Calculated properties

With HSE03, we obtain for ScInAl$_{2}$O$_{6}$ (space group R3) a theoretical band gap of 4.72 eV.

Calculations on a nanosheet of ZrSnSe$_{4}$ (space group P2/m) (N = 2 layers) with DFT-LDA yield a density of states within about 0.2 eV of the Fermi level of 0.240 states/eV per atom.

Calculations on a nanosheet of Bi$_{5}$SbTe$_{3}$Se$_{6}$ with DFT-LDA (remark: doubtful: it includes the strain energy of another functional's geometry) yield a formation energy of -0.18 eV/atom.

With DFT (PBE), we obtain for the (11-20) surface of CSi3 (space group R3m) (8.3 Å film) a theoretical band gap of 0.00 eV.

With HSE03, we obtain for Sn substituting for Ti in pyrochlore La2Ti2O7 (space group Fd-3m) (1 in 8) a theoretical widest gap near the Fermi level of 4.338 eV and a theoretical gap between filled and empty levels of 4.338 eV. In experiments on undoped La2Ti2O7 (P21), the optical gap is 4.0 eV.

With DFT (r2SCAN), we obtain for SiGeC$_{2}$ (space group P-4m2) a shear modulus (Hill average) of 179.1 GPa, a Young's modulus (Hill average) of 419.2 GPa, an energy of mixing from SiC and GeC in the F-43m structure of 8.886 meV/atom, a Poisson's ratio (Hill average) of 0.170, a longitudinal speed of sound in a polycrystal of 9.861 km/s and a transverse speed of sound in a polycrystal of 6.216 km/s.

Calculations on Ga substituting for Sb (site 2 of 2) in Au3Sb4Sn2 (space group P-3m1) (6.25% Ga) with PBE+D3(BJ) yield a density of states within about 0.4 eV of the Fermi level of 0.366 states/eV per atom.

Calculations on Pb$_{4}$SnSe$_{5}$(11-20) surface (space group R-3m) (8.6 Å thin film) with DFT (r2SCAN) (remark: doubtful: it includes the strain energy of another functional's geometry) yield a surface energy of 0.27 J/m2.

Calculations on a nanosheet of 3R-molybdenum diselenide (N = 4 layers) with optB88-vdW yield a mean electron effective mass of 0.56 m_e.

With rev-vdW-DF2, we obtain for a neutral Se vacancy defect (Vac$_{\mathrm{Se}}$) (site 4 of 5) in W$_{2}$Mo$_{2}$Se$_{5}$Te$_{3}$ (space group P3m1) (supercell size: 36 atoms, reference: pure elements) a formation energy of 3.45 eV.

With DFT-LDA, we obtain for a neutral Hf vacancy defect (Vac$_{\mathrm{Hf}}$) in HfNbN$_{2}$ (space group P-3m1) (supercell size: 32 atoms, reference: pure elements) a formation energy of 3.41 eV.

Calculations on PdNb$_{2}$S$_{6}$ (space group C2/m) with DFT-LDA yield a density of states within about 0.2 eV of the Fermi level of 0.167 states/eV per atom.

Calculations on a nanosheet of 1T-platinum diselenide (N = 3 layers) with DFT (r2SCAN) yield an electron affinity of 4.90 eV.

Calculations on the (11-20) surface of Cd2AsCl (space group P3m1) (8.9 Å film) with WC yield an electron affinity of 4.49 eV.

Calculations on BaAgBi (space group P6$_{3}$/mmc) with hybrid DFT (HSE06) yield a theoretical band gap of 0.00 eV.

Calculations on Ta$_{2}$Nb$_{3}$CN$_{4}$(110) surface (space group I4/mmm) (8.8 Å thin film) with DFT (PBE) yield a work function of 3.10 eV.